We ran r2SCAN meta-GGA on the (110) facet of rocksalt scandium monosulfide (space group Fm-3m) (slab thickness = 3.6 Å) and found that its DOS within ~0.2 eV of EF is 0.918 states/eV per atom.

When Sn-site Al in SnSi6C (space group P1) (site fraction 1/4) is calculated with DFT (PBE) (remark: doubtful: it includes the strain energy of another functional's geometry), the substitution energy E_sub is -0.43 eV.

We ran DFT-LDA on TaNbS4 (space group P-6m2) (remark: doubtful) and found that its DOS within ~0.4 eV of EF is 0.654 states/eV per atom.

We ran DFT (PBE) on the (010) surface of Al3P2As (space group Imm2) (5.9 Å film) and found that its E_vac − E_VBM is 5.35 eV.

When a neutral Ge vacancy defect (site 1 of 2) in GeSi2N4 (space group Pm) (periodic cell with 28 atoms) is calculated with r2SCAN meta-GGA, the computed widest gap in the density of states around EF is 2.665 eV and the computed energy of the lowest unoccupied state relative to the highest occupied state is 0.016 eV.

We ran MACE-MPA-0 (machine-learned potential) on Li3AlGa2O6 (space group C2/m) and found that its average volume per atom is 8.4 Å3/atom.

When HfZrSiGeO8 (space group I-4) is calculated with MACE-MPA-0 (machine-learned potential), the bulk modulus K is 217 GPa.

When the (0001) surface of α-quartz SiO2 (space group P3121) (7.3 Å film) is calculated with DFT (PBE), the computed band-gap energy is 3.69 eV. As measured, bulk SiO2 (α-quartz, P3121) has a band gap of 8.9 eV.

We ran DFT (PBE) on the (111) facet of fluorite-type In2Pt (slab thickness = 7.5 Å) and found that its computed band-gap energy is 0.00 eV.

When TiHfS2Se2 (space group P2/m) is calculated with DFT (PBEsol) (remark: doubtful: it includes the strain energy of another functional's geometry), the formation enthalpy is -1.35 eV per atom.

We ran PBEsol+D3(BJ) on the (010) facet of Al2B2As3Sb (space group Cm) (slab thickness = 5.6 Å) (remark: doubtful: it includes the strain energy of another functional's geometry) and found that its specific surface energy is 1.13 J m-2.

When an ultrathin sheet of Sb4SeSTe4 (space group Pm) (N = 2 layers) is calculated with r2SCAN+rVV10 (remark: doubtful), the electron affinity χ is 4.29 eV.

We ran PET-OMAD-S (machine-learned potential) on the (110) facet of chalcopyrite copper aluminum disulfide (slab thickness = 5.6 Å) and found that its specific surface energy is 0.54 J m-2.

When YLuSi2O7 (space group C2) is calculated with MS2, the computed band-gap energy is 5.16 eV.

We ran DFT-LDA on the (0001) facet of Pb2Mo (space group P6_222) (slab thickness = 7.6 Å) and found that its WF is 4.02 eV.

We ran DFT (PBE) on Ga3Zr (space group C2/m) and found that its cell parameter a is 5.643 Å, its unit cell dimension b is 5.643 Å and its lattice constant c is 9.229 Å.